Computed values

At the r2SCAN meta-GGA level, WSeS (P-3m1) shows a temperature coefficient of the conduction band edge at 300 K (fixed lattice) of -0.17 meV/K, a fixed-lattice zero-point renormalisation of the conduction band edge of -25 meV and a CBM renormalization at 300 K without thermal expansion of -58 meV.
At the r²SCAN+SOC level, holes in orthorhombic AlBi3O6 (Cmc21, No. 36) shows a thermoelectric power (TEP) at 300 K with doping of 1e+18 per cubic centimetre of 685 uV/K, a thermoelectric power (TEP) at 300 K with doping of 1e+19 per cubic centimetre of 487 uV/K, a thermoelectric power (TEP) at 300 K with doping of 1e+20 per cubic centimetre of 297 uV/K and a thermoelectric power (TEP) at 300 K with doping of 1e+21 per cubic centimetre of 140 uV/K.
At the r²SCAN+U level, rhombohedral NiF3 (R-3, No. 148) (calculated at 600 K) shows a size of cubic forces relative to harmonic forces in per cent for classical thermal motion of 24, a 100 × τ_4ph⁻¹/τ_total⁻¹ for heat-carrying modes of 12 and a percentage contribution of tunneling to thermal conductivity of 8.
At the r²SCAN+SOC level, n-type carriers in monoclinic CdCu2GeSe2S2 (C2, No. 5) (remark: The undoped crystal's own electrons and holes change the coefficient by 10 μV/K or more up to 10¹⁸ per cm³ at 600 K and up to 10¹⁹ at 900 K, and the second set's often at heavier doping and lower temperature too. Those values hang on the gap, and on giving electrons and holes the same relaxation time. r2SCAN usually makes a gap too narrow. HSE06 gives these bands a gap of 1.18 eV) shows a thermoelectric power (TEP) at 300 K with doping of 1e+18 per cubic centimetre of -200 uV/K, a thermoelectric power (TEP) at 300 K with doping of 1e+19 per cubic centimetre of -70 uV/K and a thermoelectric power (TEP) at 300 K with doping of 1e+20 per cubic centimetre of -30 uV/K.
At the r2SCAN meta-GGA level, hexagonal CuHo3SiS7 (P63, No. 173) (remark: signs depend on the cell's orientation) shows a frequency-doubling coefficient d33 of 6.06 pm/V and a frequency-doubling coefficient d31 of 0.62 pm/V.
According to r2SCAN meta-GGA, tetragonal InCuGeS4 (I-4, No. 82) (calculated at 300 K) has a size of cubic forces relative to harmonic forces in per cent for classical thermal motion of 19, a 100 × τ_4ph⁻¹/τ_total⁻¹ for heat-carrying modes of 18 and a percentage contribution of tunneling to thermal conductivity of 1.
At the r2SCAN meta-GGA level, CuAu-ordered Ga0.5Al0.5N (remark: signs depend on the cell's orientation) shows a piezoelectric modulus d15 of -2.4 pC/N and a piezoelectric modulus d31 of -1.3 pC/N.
At the r²SCAN+SOC level, holes in hexagonal SrOHCl (P63mc, No. 186) (remark: The holes are so heavy that they may hop rather than move in bands, which the calculation assumes) shows a maximum PF/τ at 300 K of 20 ×10¹⁰ W/(m K² s), a maximum PF/τ at 600 K of 22 ×10¹⁰ W/(m K² s) and a maximum PF/τ at 900 K of 22 ×10¹⁰ W/(m K² s).
At the r²SCAN+SOC level, holes in rhombohedral Ti3ZrBa4O12 (R-3m, No. 166) shows a thermoelectric power (TEP) at 600 K with doping of 1e+18 per cubic centimetre of 735 uV/K, a thermoelectric power (TEP) at 600 K with doping of 1e+19 per cubic centimetre of 537 uV/K, a thermoelectric power (TEP) at 600 K with doping of 1e+20 per cubic centimetre of 340 uV/K and a thermoelectric power (TEP) at 600 K with doping of 1e+21 per cubic centimetre of 163 uV/K.
According to r2SCAN meta-GGA, monoclinic RuSrF6 (C2, No. 5) has a mean on-site interatomic force constant (IFC) for Sr of 111 N/m, a mean on-site interatomic force constant (IFC) for Ru of 718 N/m and a mean on-site interatomic force constant (IFC) for F of 133 N/m.
According to r2SCAN meta-GGA, monoclinic Bi2Mn2Ca (P21/m, No. 11) has an rms atomic displacement of calcium per Cartesian direction at 298 K of 0.127 Å, an rms atomic displacement of manganese per Cartesian direction at 298 K of 0.131 Å and an rms atomic displacement of bismuth per Cartesian direction at 298 K of 0.120 Å.
At the r²SCAN+SOC level, holes in tetragonal BiBa4AsO (I4mm, No. 107) (remark: The undoped crystal's own electrons and holes change the coefficient by 10 μV/K or more up to 10¹⁸ per cm³ at 600 K and up to 10¹⁹ at 900 K, and the second set's often at heavier doping and lower temperature too. Those values hang on the gap, and on giving electrons and holes the same relaxation time. r2SCAN usually makes a gap too narrow. HSE06 gives these bands a gap of 0.70 eV) shows a thermoelectric power (TEP) at 900 K with doping of 1e+18 per cubic centimetre of 118 uV/K, a thermoelectric power (TEP) at 900 K with doping of 1e+19 per cubic centimetre of 318 uV/K, a thermoelectric power (TEP) at 900 K with doping of 1e+20 per cubic centimetre of 162 uV/K and a thermoelectric power (TEP) at 900 K with doping of 1e+21 per cubic centimetre of 71 uV/K.
According to r2SCAN meta-GGA, monoclinic Ga2BaGe2O8 (P21/c, No. 14) (calculated at 300 K) has a lattice contribution to the thermal conductivity of 2.4 W m-1 K-1, a phonon thermal conductivity of the isotopically pure crystal of 2.4 W m-1 K-1, a κ_lat (grain size 100 nm) of 1.7 W m-1 K-1, a lattice thermal diffusivity of 1.2 mm²/s, a constant-volume volumetric heat capacity ρc_v of 1.94 MJ/(m³ K) and a heat-capacity-weighted anharmonic phonon linewidth as a percentage of frequency of 2.0.
According to r2SCAN meta-GGA, rhombohedral MgB (R-3m, No. 166) has a superconducting Tc (mu* = 0.10) of 2.3 K and a superconducting Tc (mu* = 0.16) of 0.29 K.
According to r2SCAN meta-GGA, tetragonal LaOBr (P4/nmm, No. 129) (calculated at 300 K) has a lattice contribution to the thermal conductivity of 5.0 W m-1 K-1, a phonon thermal conductivity of the isotopically pure crystal of 5.1 W m-1 K-1, a κ_lat (grain size 100 nm) of 4.0 W m-1 K-1, a lattice thermal diffusivity of 3.0 mm²/s, a constant-volume volumetric heat capacity ρc_v of 1.71 MJ/(m³ K) and a heat-capacity-weighted anharmonic phonon linewidth as a percentage of frequency of 1.9.
At the HSE06+SOC level, n-type carriers in monoclinic Nb2O5 (P21/m, No. 11) shows a maximum PF/τ at 300 K of 13 ×10¹⁰ W/(m K² s), a maximum PF/τ at 600 K of 30 ×10¹⁰ W/(m K² s) and a maximum PF/τ at 900 K of 44 ×10¹⁰ W/(m K² s).